First-principles data

At the r2SCAN meta-GGA level, Mg2Y3Sc (space group P4/mmm) (-1.5% uniaxial strain along [100]) shows a cell length c of 12.40 Å, a density ρ of 3.539 g/cm3, a mean nearest-neighbour (NN) spacing of 3.321 Å, a minimum distance from Y to its nearest neighbors of 3.310 Å, a longest Y bond length in the first coordination shell of 4.244 Å and an average Poisson strain of 0.590 %. According to r2SCAN meta-GGA, rhombohedral Mg2CdZn2O5 (space group No. 166) (+0.75% uniaxial strain along [1-100]) has a cell length c of 37.77 Å, a density ρ of 6.020 g/cm3, a mean nearest-neighbour (NN) spacing of 2.142 Å, a minimum distance from O to its nearest neighbors of 2.106 Å, a longest O bond length in the first coordination shell of 2.334 Å and an average Poisson strain of -0.203 %.